Task: estimate the hybrid DFT (HSE06) result for Zr incorporated on the Hf sublattice (site 2 of 2) in hexagonal GaHf$_4$GeC$_2$ in P-6m2, #187 (substituted fraction x = 1/16).
Answer: density of electronic states g(E) within roughly 0.4 eV on either side of the Fermi level 0.268 states/eV per atom

Task: estimate the DFT-PBEsol result for Au incorporated on the Ru sublattice in orthorhombic RuLa$_3$ in Pnma, #62 (substituted fraction x = 1/8).
Answer: density of electronic states g(E) within roughly 0.4 eV on either side of the Fermi level 1.155 states/eV per atom

Task: estimate the DFT-PBEsol result for La8RuIrPt2 in P2/m.
Answer: density of electronic states g(E) within roughly 0.4 eV on either side of the Fermi level 1.050 states/eV per atom

Task: estimate the DFT (r2SCAN) result for tetragonal SnCoMg in P4/nmm, #129.
Answer: density of electronic states g(E) within roughly 0.4 eV on either side of the Fermi level 0.626 states/eV per atom, spin polarization ratio near the Fermi energy -8.62 % and max. atomic spin moment m$_s$ 0.781 μ_B

Q: What does DFT (r2SCAN) give for Pb incorporated on the In sublattice in rhombohedral InAg$_3$Au in R3m, #160 (substituted fraction x = 1/7)?
A: The density of electronic states g(E) within roughly 0.4 eV on either side of the Fermi level is 0.285 states/eV per atom.

Task: estimate the OFR2 result for Re incorporated on the Si sublattice in hexagonal Co$_3$Si in P6$_3$/mmc, #194 (substituted fraction x = 1/6).
Answer: density of electronic states g(E) within roughly 0.4 eV on either side of the Fermi level 1.198 states/eV per atom

Q: What does DFT (r2SCAN) give for a neutral Ba vacancy in trigonal Sn$_2$Zn$_2$CaBa in P-3m1, #164 (supercell size: 24 atoms) (remark: doubtful)?
A: The density of electronic states g(E) within roughly 0.4 eV on either side of the Fermi level is 0.385 states/eV per atom.

Q: What does DFT-PBEsol give for S incorporated on the O sublattice in cubic RuNbK$_2$O$_6$ in Fm-3m, #225 (substituted fraction x = 1/24)?
A: The density of electronic states g(E) within roughly 0.4 eV on either side of the Fermi level is 0.470 states/eV per atom.

Task: estimate the DFT (r2SCAN) result for a neutral interstitial N atom in tetragonal In$_4$CuPd$_{15}$ in P4/mmm, #123 (supercell size: 40 atoms).
Answer: density of electronic states g(E) within roughly 0.4 eV on either side of the Fermi level 0.697 states/eV per atom

Task: estimate the hybrid DFT (HSE06) result for monoclinic Zn$_3$AuIr$_2$ in P2/m, #10.
Answer: density of electronic states g(E) within roughly 0.4 eV on either side of the Fermi level 0.160 states/eV per atom, Hill shear modulus 84.04 GPa, polycrystalline Young's modulus (Hill) 219.8 GPa, VRH Poisson's ratio 0.308, aggregate compressional wave velocity V$_P$ 4.465 km/s and polycrystalline transverse sound velocity 2.352 km/s

Q: What does hybrid DFT (HSE06) give for tetragonal Pt$_4$YCa$_3$ in I4/mmm, #139?
A: The density of electronic states g(E) within roughly 0.4 eV on either side of the Fermi level is 0.262 states/eV per atom.

Task: estimate the DFT-PBEsol result for a neutral In vacancy in tetragonal InZr$_6$Hf in P4/mmm, #123 (supercell size: 32 atoms).
Answer: density of electronic states g(E) within roughly 0.4 eV on either side of the Fermi level 1.230 states/eV per atom

Task: estimate the HSE12s result for Al incorporated on the W sublattice in D019 Co$_3$W in P6$_3$/mmc, #194 (substituted fraction x = 1/6) (remark: doubtful: the cell isn't fully relaxed).
Answer: density of electronic states g(E) within roughly 0.4 eV on either side of the Fermi level 0.300 states/eV per atom, spin polarization ratio near the Fermi energy -3.78 %, net μ$_{spin}$ per cell 41.3 μ_B and max. atomic spin moment m$_s$ 2.535 μ_B

Task: estimate the optPBE-vdW result for Si incorporated on the Ni sublattice in Cu3Au-type InNi$_3$ (substituted fraction x = 1/24).
Answer: density of electronic states g(E) within roughly 0.4 eV on either side of the Fermi level 1.045 states/eV per atom and max. atomic spin moment m$_s$ 0.002 μ_B

Task: estimate the r2SCAN+rVV10 result for trigonal AlFe$_8$Nb$_2$Ta in P3m1, #156.
Answer: density of electronic states g(E) within roughly 0.4 eV on either side of the Fermi level 0.761 states/eV per atom, spin polarization ratio near the Fermi energy 19.85 % and max. atomic spin moment m$_s$ 2.470 μ_B

Q: What does WC give for Pd3Sb2S2 in I213?
A: The density of electronic states g(E) within roughly 0.4 eV on either side of the Fermi level is 0.287 states/eV per atom.

Q: What does r2SCAN+rVV10 give for trigonal AlIn$_3$N$_3$As in P3m1, #156?
A: The density of electronic states g(E) within roughly 0.4 eV on either side of the Fermi level is 0.064 states/eV per atom.

Task: estimate the hybrid DFT (HSE06) result for Rh incorporated on the Co sublattice (next to 6 Co, 3 Cu and 3 Ni) in rhombohedral CuNiCo$_4$ in R3, #146 (substituted fraction x = 1/16) (remark: doubtful: the cell isn't fully relaxed).
Answer: density of electronic states g(E) within roughly 0.4 eV on either side of the Fermi level 0.275 states/eV per atom, spin polarization ratio near the Fermi energy -17.95 %, net μ$_{spin}$ per cell 34.37 μ_B and max. atomic spin moment m$_s$ 2.181 μ_B

Q: What does hybrid DFT (HSE06) give for Ta3Sn in Pm-3n?
A: The density of electronic states g(E) within roughly 0.4 eV on either side of the Fermi level is 0.737 states/eV per atom.

Q: What does DFT (LDA) give for tetragonal MoSi$_7$C$_8$ in I-4m2, #119?
A: The density of electronic states g(E) within roughly 0.4 eV on either side of the Fermi level is 0.258 states/eV per atom and the max. atomic spin moment m$_s$ is 0.002 μ_B.

Task: estimate the vdW-DF3-opt2 result for Li substituting for Ni in Ni3Sn in P63/mmc (1 in 18).
Answer: density of electronic states g(E) within roughly 0.4 eV on either side of the Fermi level 0.752 states/eV per atom

Q: What does DFT-PBEsol give for a neutral Si-on-Nb antisite defect in rhombohedral NbSi$_4$C$_5$ in R3m, #160 (supercell size: 40 atoms)?
A: The density of electronic states g(E) within roughly 0.4 eV on either side of the Fermi level is 0.168 states/eV per atom.

Task: estimate the DFT (r2SCAN) result for monoclinic Au$_3$Ni in C2/m, #12.
Answer: density of electronic states g(E) within roughly 0.4 eV on either side of the Fermi level 0.684 states/eV per atom

Q: What does hybrid DFT (HSE06) give for Zr7TiN8 in P4/mmm?
A: The density of electronic states g(E) within roughly 0.4 eV on either side of the Fermi level is 0.290 states/eV per atom.

Q: What does SOGGA11 give for Cu incorporated on the Pd sublattice (next to 2 Fe, 4 Pd and 6 Pt) in monoclinic Pd$_5$Pt$_5$Fe$_2$ in C2/m, #12 (substituted fraction x = 1/15)?
A: The density of electronic states g(E) within roughly 0.4 eV on either side of the Fermi level is 0.988 states/eV per atom, the spin polarization ratio near the Fermi energy is -13.75 %, the net μ$_{spin}$ per cell is 25.8 μ_B and the max. atomic spin moment m$_s$ is 3.170 μ_B.

Task: estimate the hybrid DFT (HSE06) result for Co3CuAu5In6 in Cm (far pair).
Answer: density of electronic states g(E) within roughly 0.4 eV on either side of the Fermi level 0.238 states/eV per atom, spin polarization ratio near the Fermi energy -20.55 % and max. atomic spin moment m$_s$ 2.014 μ_B

Task: estimate the DFT (r2SCAN) result for orthorhombic Ga$_2$Ir$_3$La$_3$ in Cmcm, #63.
Answer: density of electronic states g(E) within roughly 0.4 eV on either side of the Fermi level 0.618 states/eV per atom

Task: estimate the DFT-PBEsol result for a neutral Al-on-Sn antisite in Sr3Al2SnGe in Imm2 (35-atom cell).
Answer: density of electronic states g(E) within roughly 0.4 eV on either side of the Fermi level 0.372 states/eV per atom

Task: estimate the DFT (r2SCAN) result for a neutral Au vacancy in AuInSb in P3m1 (27-atom cell).
Answer: density of electronic states g(E) within roughly 0.4 eV on either side of the Fermi level 0.482 states/eV per atom

Q: What does r2SCAN+SOC give for a neutral As vacancy (8-fold site) in tetragonal Ag$_4$Sr$_2$SbAs$_3$ in P-4m2, #115 (supercell size: 30 atoms)?
A: The density of electronic states g(E) within roughly 0.4 eV on either side of the Fermi level is 0.232 states/eV per atom.

Task: estimate the DFT-PBEsol result for tetragonal Sn$_2$AgPdLa in P4/nmm, #129.
Answer: density of electronic states g(E) within roughly 0.4 eV on either side of the Fermi level 0.429 states/eV per atom

Task: estimate the DFT (LDA) result for a neutral Si-on-C antisite defect (site 4 of 4) in triclinic GeSiC in P1, #1 (supercell size: 48 atoms).
Answer: density of electronic states g(E) within roughly 0.4 eV on either side of the Fermi level 0.136 states/eV per atom